C<sub>14</sub>H<sub>14</sub>ClNO<sub>6</sub> (P-1, No. 2) by r²SCAN+rVV10 → distance to the next valence band 0.14 eV
Cs<sub>3</sub>DyEr<sub>2</sub>Te<sub>6</sub> (C2/m, No. 12) by r²SCAN+rVV10 → distance to the next valence band 0.00 eV
CuClF<sub>10</sub> (P2<sub>1</sub>/c, No. 14) by r²SCAN+rVV10 → distance to the next valence band 0.00 eV
K<sub>2</sub>InI<sub>3</sub> (Immm, No. 71) by r²SCAN+rVV10 → distance to the next valence band 1.49 eV
C<sub>7</sub>H<sub>5</sub>ClN<sub>2</sub>O (P2<sub>1</sub>/c, No. 14) by r²SCAN+rVV10 → distance to the next valence band 0.00 eV
CsGaHP<sub>3</sub>O<sub>10</sub> (P2/c, No. 13) by r2SCAN → distance to the next valence band 0.05 eV
SrSbO<sub>2</sub>F (P2<sub>1</sub>/m, No. 11) by r2SCAN → distance to the next valence band 1.42 eV
NbI<sub>2</sub>Br<sub>2</sub> (Immm, No. 71) by r²SCAN+rVV10 → distance to the next valence band 0.21 eV
apatite-type Sr<sub>5</sub>V<sub>3</sub>O<sub>12</sub>Br by r2SCAN → distance to the next valence band 0.00 eV
Ca2GeSe4 (Pnma) by r²SCAN+rVV10 → distance to the next valence band 0.00 eV
Rb<sub>3</sub>AsS<sub>4</sub> (I-43m, No. 217) by r²SCAN+rVV10 → distance to the next valence band 0.00 eV
C<sub>19</sub>H<sub>13</sub>IN<sub>2</sub>O<sub>2</sub> (P2<sub>1</sub>, No. 4) by r²SCAN+rVV10 → distance to the next valence band 0.00 eV
Sr<sub>3</sub>MgGeN<sub>4</sub> (Pnna, No. 52) by r2SCAN → distance to the next valence band 0.00 eV
Pb<sub>4</sub>Ti<sub>3</sub>TeO<sub>13</sub> (R3m, No. 160) by r2SCAN → distance to the next valence band 0.00 eV
CsAgSeBr6 (P312) by r²SCAN+rVV10 → distance to the next valence band 0.00 eV
SrHfS3 (R-3) by r²SCAN+rVV10 → distance to the next valence band 0.08 eV
PbTe<sub>2</sub> (Pnnm, No. 58) by r²SCAN+rVV10 → distance to the next valence band 0.00 eV
C<sub>6</sub>H<sub>8</sub>ClNO<sub>3</sub> (P2<sub>1</sub>/c, No. 14) by r²SCAN+rVV10 → distance to the next valence band 0.00 eV
Cs<sub>3</sub>PmV<sub>2</sub>O<sub>8</sub> (P-3m1, No. 164) by r2SCAN → distance to the next valence band 0.00 eV
KSrAsCl6 (P312) by r²SCAN+rVV10 → distance to the next valence band 0.79 eV
Rb<sub>2</sub>CuTaSe<sub>4</sub> (Fddd, No. 70) by r²SCAN+rVV10 → distance to the next valence band 0.00 eV
C9H7AgBF4N7 (P21/m) by r²SCAN+rVV10 → distance to the next valence band 0.02 eV
NaLiMoO<sub>4</sub> (Cmcm, No. 63) by r2SCAN → distance to the next valence band 0.00 eV
Tl<sub>2</sub>InAlF<sub>6</sub> (R-3, No. 148) by r2SCAN → distance to the next valence band 1.87 eV